crystal & symmetry & functional & heat of formation [eV/atom] \\
\hline
Mo$_{4}$Ni$_{3}$CrB$_{4}$ & Aem2 & r²SCAN & -0.2 \\